First-principles data

1. Sc-Cu-Sn compound Sc2Cu2Sn (space group P4/mbm, #127), (101) slab, 9.3 Å thick: r2SCAN average nearest-neighbor distance 2.582 angstrom, slab thickness between the outermost nuclei 8.572 angstrom, shortest interatomic distance d_min 2.406 angstrom
2. lithium hexafluoroplumbate(IV) (space group P-31m, #162), (11-20) slab, 5.0 Å thick: PBEsol average nearest-neighbor distance 1.937 angstrom, slab thickness between the outermost nuclei 3.787 angstrom, shortest interatomic distance d_min 1.871 angstrom
3. V2SnPt2Se10 (vanadium tin platinum selenide) (space group Cm, #8), nanosheet, 2 ML: r2SCAN+D3(BJ) average nearest-neighbor distance 2.503 angstrom, out-of-plane distance between the outermost atoms 8.980 angstrom, mean layer spacing 5.777 angstrom
4. Ta-W compound Ta3W (space group R-3m, #166), (0001) slab, 5.6 Å thick: r2SCAN average nearest-neighbor distance 2.655 angstrom, slab thickness between the outermost nuclei 4.203 angstrom, shortest interatomic distance d_min 2.465 angstrom
5. MgRh2Si (magnesium rhodium silicide) (space group Cmcm, #63), (001) slab, 14.0 Å thick: r2SCAN average nearest-neighbor distance 2.429 angstrom, slab thickness between the outermost nuclei 13.23 angstrom, shortest interatomic distance d_min 2.273 angstrom
6. TiRhCu (space group I4mm), (110) surface, 11.1 Å film: r2SCAN average nearest-neighbor distance 2.539 angstrom, slab thickness between the outermost nuclei 8.966 angstrom, shortest interatomic distance d_min 2.428 angstrom
7. TaVCrC2 (tantalum vanadium chromium carbide) (space group R3m, #160), (11-20) slab, 8.9 Å thick: PBEsol average nearest-neighbor distance 1.982 angstrom, slab thickness between the outermost nuclei 7.595 angstrom, shortest interatomic distance d_min 1.838 angstrom
8. Fe-Ir-Ni compound FeIr2Ni (space group I-4m2, #119), (100) slab, 5.5 Å thick: PBEsol average nearest-neighbor distance 2.522 angstrom, slab thickness between the outermost nuclei 3.652 angstrom, shortest interatomic distance d_min 2.500 angstrom
9. Sc8Ta (space group I4/mmm), (001) surface, 4.5 Å film: r2SCAN average nearest-neighbor distance 2.916 angstrom, slab thickness between the outermost nuclei 2.283 angstrom, shortest interatomic distance d_min 2.832 angstrom
10. beta-CsBiS2, (001) slab, 10.8 Å thick: HSE06 average nearest-neighbor distance 2.731 angstrom, slab thickness between the outermost nuclei 9.926 angstrom, shortest interatomic distance d_min 2.436 angstrom
11. Cd4HgSeTe4 (space group Imm2, #44), (010) slab, 11.4 Å thick: HSE06 average nearest-neighbor distance 2.743 angstrom, slab thickness between the outermost nuclei 9.488 angstrom, shortest interatomic distance d_min 2.697 angstrom
12. CsRbBr2F2 (space group I4mm, #107), (100) slab, 8.3 Å thick: HSE06 average nearest-neighbor distance 2.502 angstrom, slab thickness between the outermost nuclei 6.769 angstrom, shortest interatomic distance d_min 2.334 angstrom
13. ZrCu2Sn (space group P63/mmc), (10-10) surface, 3.7 Å film: r2SCAN average nearest-neighbor distance 2.576 angstrom, slab thickness between the outermost nuclei 3.275 angstrom, shortest interatomic distance d_min 2.487 angstrom
14. ditin trioxide (space group C2/m, #12), nanosheet, 2 ML: r2SCAN+D3(BJ) average nearest-neighbor distance 2.071 angstrom, out-of-plane distance between the outermost atoms 11.62 angstrom, mean layer spacing 6.655 angstrom
15. Ir-Rh-Al compound IrRhAl4, slab cut parallel to the (010) plane, thickness t ≈ 7 Å (ordered-cell indices), Pt substitution at the outermost Al sites: PBEsol average nearest-neighbor distance 2.492 angstrom, out-of-plane distance between the outermost atoms 5.262 angstrom, shortest interatomic distance between a substituted site and the remainder of the film 2.462 angstrom
16. B3 lithium chloride, (110) slab, 7.7 Å thick: HSE06 average nearest-neighbor distance 2.292 angstrom, slab thickness between the outermost nuclei 5.862 angstrom, shortest interatomic distance d_min 2.262 angstrom
17. MgCd2SSe2 (space group P3m1, #156), (11-20) slab, 7.8 Å thick: PBEsol average nearest-neighbor distance 2.515 angstrom, slab thickness between the outermost nuclei 7.139 angstrom, shortest interatomic distance d_min 2.406 angstrom
18. Ba-Ir-Pt-Ga compound BaIrPtGa2 (space group P4/nmm, #129), (100) slab, 6.6 Å thick: r2SCAN average nearest-neighbor distance 2.646 angstrom, slab thickness between the outermost nuclei 4.756 angstrom, shortest interatomic distance d_min 2.443 angstrom
19. Sc3Cu4Si2 (scandium copper silicide) (space group P-62m, #189), (10-10) slab, 11.0 Å thick: r2SCAN average nearest-neighbor distance 2.527 angstrom, slab thickness between the outermost nuclei 9.895 angstrom, shortest interatomic distance d_min 2.447 angstrom
20. In-Ga-Al compound InGa4Al (space group C2/m, #12), (100) slab, 10.2 Å thick: PBEsol average nearest-neighbor distance 2.723 angstrom, slab thickness between the outermost nuclei 8.828 angstrom, shortest interatomic distance d_min 2.562 angstrom
21. HfNb4N5 (space group I4/m), (100) surface, 10.5 Å film: r2SCAN average nearest-neighbor distance 2.123 angstrom, slab thickness between the outermost nuclei 9.884 angstrom, shortest interatomic distance d_min 2.050 angstrom
22. La-Pt-Ni-Sn compound La3Pt2NiSn3 (space group P-62m, #189), (10-10) slab, 6.6 Å thick: r2SCAN average nearest-neighbor distance 2.845 angstrom, slab thickness between the outermost nuclei 5.189 angstrom, shortest interatomic distance d_min 2.634 angstrom
23. Sc2TaNbGe2, (001) film, about 15 Å thick, with Hf for the outermost Sc: PBEsol average nearest-neighbor distance 2.762 angstrom, out-of-plane distance between the outermost atoms 12.06 angstrom, shortest interatomic distance between a substituted site and the remainder of the film 2.760 angstrom
24. HfZr3N2 (hafnium zirconium nitride) (space group Amm2, #38), (010) slab, 7.6 Å thick: r2SCAN average nearest-neighbor distance 2.217 angstrom, slab thickness between the outermost nuclei 6.585 angstrom, shortest interatomic distance d_min 2.181 angstrom
25. Cs2TlAs (cesium thallium arsenide) (space group Amm2, #38), (010) slab, 11.2 Å thick: HSE06 average nearest-neighbor distance 3.150 angstrom, slab thickness between the outermost nuclei 9.197 angstrom, shortest interatomic distance d_min 2.798 angstrom
26. Hg5Se2Te3 (space group I-4m2, #119), (100) slab, 6.8 Å thick: r2SCAN average nearest-neighbor distance 2.713 angstrom, slab thickness between the outermost nuclei 5.090 angstrom, shortest interatomic distance d_min 2.636 angstrom
27. CrTiZrN3 (space group I4mm), (110) surface, 4.3 Å film: r2SCAN average nearest-neighbor distance 2.047 angstrom, slab thickness between the outermost nuclei 2.318 angstrom, shortest interatomic distance d_min 1.985 angstrom
28. GeBiSbTe4 (space group Pm, #6), nanosheet, 1 layer thick: r2SCAN+rVV10 average nearest-neighbor distance 2.948 angstrom, out-of-plane distance between the outermost atoms 11.24 angstrom, a-axis length 4.257 angstrom, cell length b 7.371 angstrom
29. Ru-Rh compound Ru5Rh (space group P-6m2, #187), (11-20) slab, 8.1 Å thick: r2SCAN average nearest-neighbor distance 2.561 angstrom, slab thickness between the outermost nuclei 6.573 angstrom, shortest interatomic distance d_min 2.539 angstrom
30. rutile GeO2 (space group P42/mnm), (100) surface, 4.4 Å film: r2SCAN average nearest-neighbor distance 1.816 angstrom, slab thickness between the outermost nuclei 4.101 angstrom, shortest interatomic distance d_min 1.813 angstrom
31. HfGeSe (space group P4/nmm, #129), (100) slab, 14.7 Å thick: r2SCAN average nearest-neighbor distance 2.690 angstrom, slab thickness between the outermost nuclei 13.25 angstrom, shortest interatomic distance d_min 2.603 angstrom
32. Ti-Au-Al compound TiAu2Al (space group Fm-3m, #225), (110) slab, 11.3 Å thick: r2SCAN average nearest-neighbor distance 2.748 angstrom, slab thickness between the outermost nuclei 9.068 angstrom, shortest interatomic distance d_min 2.739 angstrom